First-principles data

Compound; Symmetry; System; Theory; Remark; Result; experimental value
Au3Ag2Cu2Sn2; P3m1; -; DFT (PBEsol); -; "ρ 12.70 g/cc; avg. NN distance r_NN 2.704 Å; unit-cell edge length a 4.573 Å; lattice parameter c 8.457 Å; average of the 14 shortest interatomic distances from the Sn site 3.004 Å"; -
ordered TiGe₀.₅Si₁.₅; C222; +1.5% uniaxial deformation along [001]; r2SCAN meta-GGA; -; "E_strained − E_unstrained 3.517 meV/atom; uniaxial stress (+ tensile, − compressive) 5.362 GPa"; -
ZnGeN2; R3m; -; PBE+D3(BJ); -; bulk modulus B 156 GPa; -
ordered Sn₀.₅Ge₀.₅O₂; P4̄2₁m; -; rigid-ion Morse (force field); -; volume per atom 11 Å3/atom; -
ZrSiSe; P4/nmm; on the lattice of ZrSiS; DFT (PBEsol); -; "avg. NN distance r_NN 2.613 Å; average of the 5 shortest interatomic distances from the Se site 2.712 Å"; -
AlGa5N6; Cm; -; MACE-MPA-0 (machine-learned potential); -; "Voigt–Reuss–Hill shear modulus 102.2 GPa; isotropic Young's modulus in the Voigt–Reuss–Hill (VRH) scheme 252.3 GPa; ν_H 0.234; Vickers hardness H_V from an empirical formula 15.43 GPa; polycrystalline P-wave velocity 7.304 km s⁻¹; isotropic aggregate V_S 4.303 km s⁻¹"; -
wurtzite ZnSe; P63mc; -; DFT (PBEsol); -; theoretical band gap 1.3 eV; band gap = 2.83 eV (wurtzite)
HfMoN₃Ti; I4mm; -; MACE-MPA-0 (machine-learned potential); without LO-TO splitting; ω_max(Γ) 592 cm^-1; -
NbMoSe3Te; P3m1; -; r²SCAN+rVV10; -; "ρ 6.738 g/cc; avg. NN distance r_NN 2.601 Å; unit-cell edge length a 3.438 Å; lattice parameter c 13.32 Å; average of the 6 shortest interatomic distances from the Nb site 2.677 Å"; -
FeMnNi; Fmm2; uniaxial [100] strain of +2%, laterally clamped; MEAM (force field); -; "E_strained − E_unstrained 2.867 meV/atom; uniaxial stress (+ tensile, − compressive) 3.842 GPa"; -
zirconium silicate; P2₁; -; HSE06@PBE; -; theoretical band gap 6.4 eV; ZrSiO4 (body-centred tetragonal, I41/amd): band gap = 6.5 eV (approximate)
ordered Mg₀.₇₅Zn₀.₂₅O; C2/m; (001)-plane biaxial strain: -1.2%; DFT (PBEsol); -; "unit-cell edge length a 9.785 Å; b lattice parameter 2.955 Å; lattice parameter c 5.209 Å; ρ 4.524 g/cc; avg. NN distance r_NN 2.086 Å; minimum first-shell distance around Zn 2.115 Å"; -
Co2PtPdSi2; P-4m2; +3% uniaxial strain along [001]; PET-OMAD-S (machine-learned potential); -; "E_strained − E_unstrained 9.703 meV/atom; uniaxial stress (+ tensile, − compressive) 7.515 GPa"; -
cubic gallium nitride; -; -; DFT (PBEsol); -; "mean high-frequency relative permittivity 5.952; n_∞ (orientational average) 2.440; n_e − n_o 0.000"; electronic permittivity = 5.35 (zinc blende, single crystal, 300 K), refractive index = 2.5 (zincblende, at 413 nm)
defect chalcopyrite zinc thiogallate; I4̄; (001) biaxial strain, ε_∥ = +2%, ε_⊥ = 0; SCAN; -; electron effective mass m* 0.24 mₑ; -
Cl₆K₂PbSn; P4/mmm; -; DFT (PBE); -; E_f -1.4 eV per atom; -
Cd₅Pd₅Sr₂; P6̄m2; (0001)-plane biaxial strain: +1.2%; DFT (PBEsol); -; volume per atom 21 Å3/atom; -
LuMn2O4; I41/a; -; PBE+U; -; E_f -2.6 eV per atom; -
AgCu₃Ta₂; P3m1; -; r2SCAN meta-GGA; -; mean density of states in a window of roughly ±0.2 eV centred on E_F 0.602 states/eV per atom; -
PbCdSnTe3; Cm; +1.5% uniaxial strain along [100]; DFT (PBEsol); -; "largest Sn–ligand distance in the first coordination shell 3.203 Å; average strain perpendicular to the loading direction -0.302 %"; -
CuGaSSe; Cc; -; PBE+D4; doubtful: the gap is so narrow that the bands may be inverted; hole effective mass (harmonic mean over directions) 0.182 mₑ; -
clausthalite (lead selenide); -; -; PET-OMat-S (machine-learned potential); without LO-TO splitting; ω_max(Γ) 26 cm^-1; zone-centre TO phonon = 44 cm⁻¹ (NaCl type, 77 K)
IrNiSi4; P4/mmm; -; r2SCAN meta-GGA; -; "ρ 7.119 g/cc; avg. NN distance r_NN 2.368 Å; unit-cell edge length a 3.922 Å; lattice parameter c 5.509 Å; average of the 8 shortest interatomic distances from the Ir site 2.441 Å"; -
Co₂PtSi₆; P3̄m1; -; DFT (PBEsol); -; mean density of states in a window of roughly ±0.2 eV centred on E_F 0.241 states/eV per atom; -